First-principles data

La₂Hf₂O₇ (amorphous), reaction La-O + NH3 → La-NH2 + H-O of one molecule with one La-O bond, at one 2.43 Å bond picked for a low transition state, with the attacked La bonded to 5 O, and the leaving O to 1 Hf and 2 La at angles of 118° and 129° to the bond, with the molecule beside it, before it reacts | r2SCAN+rVV10 (remark: a learned potential made the glass; other bonds change too) | Bader charge on the attacked La atom: 2.13 e | net atomic charge of the leaving O from Bader analysis: -1.34 e | Bader charge of the nitrogen from the molecule: -1.38 e | partial charge (Bader) on the transferred H: 0.49 e
La₂Si₂O₇ (amorphous), reaction La-O + HBr → La-Br + H-O of one molecule with one La-O bond, at one 2.64 Å bond picked as typical, with the attacked La bonded to 8 O, and the leaving O to 1 Si and 3 La at angles of 94°, 98° and 113° to the bond, in the product | r2SCAN+rVV10 (remark: a learned potential made the glass; other bonds change too; the molecule falls apart with no barrier; the attacked bond doesn't fully break) | Bader charge on the attacked La atom: 2.20 e | net atomic charge of the leaving O from Bader analysis: -1.52 e | Bader charge of the bromine from the molecule: -0.67 e | partial charge (Bader) on the transferred H: 0.66 e